Calculated properties

Within r2SCAN+rVV10, cubic YB₆(110) on a rhombohedral BiFeO₃(112̄0) substrate is found to have a shortest distance across of 1.38 Å.
Within r2SCAN+rVV10, P4/mmm FeNi(001) on I4/mmm Ba2HfS4(001) is found to have a shortest distance across of 2.33 Å and an interface dipole of 2.11 eV.
tetragonal CoPt(001) on a CdSb-type ZnAs(100) substrate was studied in r2SCAN+rVV10, where its shortest distance across equals 2.31 Å and its interface dipole equals 0.00310 eV.
Within r2SCAN+rVV10, cubic LaZn(110) on a fluorite CaF₂(110) substrate is found to have a shortest distance across of 2.60 Å and an interface dipole of 2.45 eV.
Fm-3m Au(100) on P4/nmm SrTiN2(001) was studied in r2SCAN+rVV10, where its shortest distance across equals 2.14 Å and its interface dipole equals 2.85 eV.
Within r2SCAN+rVV10, cubic Ca(110) on a trigonal Si₃N₄(101̄0) substrate is found to have a shortest distance across of 2.27 Å and an interface dipole of -0.527 eV.
tetragonal Ta₂Se(001) on a trigonal SnSe₂(0001) substrate was studied in r2SCAN+rVV10, where its shortest distance across equals 3.45 Å and its interface dipole equals -1.65 eV.
Im-3m Mo(110) on Pm-3m BaSnO3(100) was studied in r2SCAN+rVV10, where its shortest distance across equals 1.94 Å and its interface dipole equals 0.882 eV.
Within r2SCAN+rVV10, tetragonal WSi₂(001) on a rock-salt MgO(100) substrate is found to have a shortest distance across of 1.75 Å and an interface dipole of 1.94 eV.
Within r2SCAN+rVV10, cubic VH₂(111) on a tetragonal ZnSiAs₂(110) substrate is found to have a shortest distance across of 1.88 Å and an interface dipole of -0.215 eV.